At the vdW-DF-cx level, Cd2ZnS3 (space group P3m1) shows a mean electron effective mass of 0.13 m_e.